Simulation summary

| crystal | space group | case | functional | remark | result |
|---|---|---|---|---|---|
| BaMnGa2Ge | P4/mmm | +1.2% biaxial strain in the (100) plane | DFT-PBEsol | without LO-TO splitting | highest phonon wavenumber at q = 0 (without LO–TO splitting) 328 1/cm |
| RePd$_{8}$ | I4/mmm, tetragonal | - | DFT-PBEsol | - | density of states N(E) averaged over approximately E$_{F}$ ± 0.2 eV 1.025 states/eV per atom; arithmetic mean of the Voigt and Reuss shear moduli 81.96 GPa; E$_{Hill}$ 219.2 GPa; elastic stiffness c11 344.8 GPa; elastic stiffness c12 133.3 GPa; elastic stiffness c13 190.7 GPa |
| SrRu$_{2}$GeAs | I4mm, tetragonal | - | SCAN+rVV10 | - | density of states N(E) averaged over approximately E$_{F}$ ± 0.4 eV 0.445 states/eV per atom |
| ordered HfS$_{1.5}$Se$_{0.5}$ | Pm, monoclinic | - | r²SCAN+D3(BJ)-ATM | - | computed E$_{g}$^dir 1.339 eV |
| LaPt$_{3}$ | Pm$\bar{3}$m, cubic | - | HISS | doubtful | Fermi-surface average of v$_{F}$ 5.350 10⁵ m/s |
| ScPtPd$_{2}$ | P4/mmm, tetragonal | - | DFT-HSE06 | without LO-TO splitting | highest phonon wavenumber at q = 0 (without LO–TO splitting) 206 1/cm |
| TiNiCuIn | F-43m | - | DFT (LDA) | - | density of states N(E) averaged over approximately E$_{F}$ ± 0.2 eV 0.488 states/eV per atom; Fermi-surface average of v$_{F}$ 3.257 10⁵ m/s |
| Y$_{4}$InAl$_{2}$N$_{7}$ | R3m, rhombohedral | same cell size and shape as Sc$_{4}$InAl$_{2}$N$_{7}$ | DFT (LDA) | - | computed E$_{g}$^dir 0.847 eV |
| Hf$_{2}$Zr$_{2}$CN$_{3}$ | Cmmm, orthorhombic | - | DFT-PBEsol | - | room-temperature resistivity 12.3 micro-ohm cm |
| ZrNbSi$_{2}$As$_{2}$ | P4mm, tetragonal | - | DFT-HSE06 | - | mean atomic volume 16.8 A^3/atom |
| KSrBiI$_{6}$ | P312, trigonal | - | MACE-MPA-0 (machine-learned potential) | without LO-TO splitting | highest phonon wavenumber at q = 0 (without LO–TO splitting) 133 1/cm |
| gold(I) sulfide | Pn$\bar{3}$m, cubic | - | DFT-PBEsol | - | min. optical phonon freq. at Γ (imag. as negative) 18.21 1/cm |
| Rb2HgSiSe4 | I-42m | - | HISS | - | min. optical phonon freq. at Γ (imag. as negative) 37.92 1/cm |
| MgZrSe$_{2}$ | P6$_{3}$/mmc, hexagonal | - | GW (G0W0 from r²SCAN) | - | computed E$_{g}$^dir 1.285 eV |
| ordered Ga$_{0.2}$Al$_{0.8}$P | I$\bar{4}$m2, tetragonal | - | GFN1-xTB (tight binding) | - | arithmetic mean of the Voigt and Reuss shear moduli 37.41 GPa; E$_{Hill}$ 94.61 GPa; elastic stiffness c11 124.2 GPa; elastic stiffness c12 27.06 GPa; elastic stiffness c13 50.00 GPa; elastic stiffness c33 99.97 GPa |
| Al$_{6}$P$_{2}$AsSb$_{3}$ | P3m1, trigonal | under biaxial strain of -3% in the (11$\bar{2}$0) plane | HISS | - | mean atomic volume 23.9 A^3/atom |